Q: What does HISS give for the (010) InBiTe surface (space group Pnma, no. 62) (6.7 Å film)?
A: The EA is 3.87 eV.

Task: estimate the BLYP result for the (110) surface of LaY4As5 (space group C2/m) (7.8 Å film).
Answer: EA 2.89 eV

Q: What does optB88-vdW give for the (110) surface of Cs2SeCl6 (space group Fm-3m) (7.3 Å film)?
A: The EA is 3.69 eV.

Task: estimate the mBEEF result for the (100) CsSbF₄ surface (space group C2, no. 5) (3.8 Å film).
Answer: EA 2.42 eV

Q: What does DFT (LDA) give for the (100) surface of TiGeO4 (space group I-4m2) (3.7 Å film)?
A: The EA is 4.93 eV.

Task: estimate the DFT-PBEsol result for the (101) surface of RbCaCl3 (space group P4/mbm) (8.7 Å film).
Answer: EA 2.24 eV

Q: What does hybrid DFT (HSE06) give for the (100) surface of Cd3Zn2SeTe4 (space group I-4m2) (8.8 Å film)?
A: The EA is 3.62 eV.

Q: What does HSE12 give for a neutral silicon-on-indium antisite (Si(In)) in a sheet of InSiS₃ (30-atom cell) (remark: doubtful)?
A: The EA is 4.43 eV.

Task: estimate the hybrid DFT (HSE06) result for the (001) surface of CoVO4 (space group C2/m) (5.9 Å film) (remark: doubtful).
Answer: EA 6.10 eV

Q: What does HISS give for the (001) wolframite-type FeMoO₄ surface (4.9 Å film) (remark: doubtful: this k-mesh is coarse for a metal)?
A: The EA is 4.01 eV.

Q: What does r2SCAN+D4 give for the (11-20) surface of Cd3Zn2SSe4 (space group R3m) (8.3 Å film)?
A: The EA is 4.03 eV.

Q: What does MGGAC give for the (110) K₂IrCl₂Br₄ surface (space group C2/m, no. 12) (11.5 Å film)?
A: The EA is 6.28 eV.

Task: estimate the DFT-PBEsol result for the (110) surface of Cs2KIrF6 (space group Fm-3m) (12.8 Å film).
Answer: EA 1.72 eV

Q: What does DFT-PBEsol give for the (001) surface of Sc2S3 (space group Fddd) (16.4 Å film)?
A: The EA is 4.41 eV.

Task: estimate the r2SCAN+rVV10 result for the (100) BaLaNiRuO₆ surface (space group I4̄, no. 82) (11.1 Å film).
Answer: EA 4.67 eV

Task: estimate the mBEEF result for a sheet of SnWMoS₆ (space group Cm, no. 8) (1 layer).
Answer: EA 5.60 eV

Task: estimate the optPBE-vdW result for the (010) surface of InAl3AsSb3 (space group Cm) (4.3 Å film).
Answer: EA 3.79 eV

Q: What does HISS give for Se substituting for Te in a sheet of Li2TeI6 (1 in 7)?
A: The EA is 4.37 eV.

Task: estimate the r2SCAN+rVV10 result for the (110) BeZnSe₂ surface (space group Pmn2₁, no. 31) (10.2 Å film).
Answer: EA 3.65 eV

Q: What does hybrid DFT (HSE06) give for the (010) surface of InAl4P2As3 (space group Cm) (4.0 Å film)?
A: The EA is 3.46 eV.

Q: What does r2SCAN+rVV10 give for a sheet of MnSn₂O₂Cl₂?
A: The EA is 3.37 eV.

Q: What does DFT (r2SCAN) give for the (11-20) surface of NaGaSi (space group P63/mmc) (4.1 Å film)?
A: The EA is 2.50 eV.

Task: estimate the MVS result for the (010) surface of NaSnF2Br (space group P21/m) (8.1 Å film).
Answer: EA 1.99 eV

Task: estimate the HISS result for the (010) B₂O₃-II surface (6.9 Å film).
Answer: EA 0.58 eV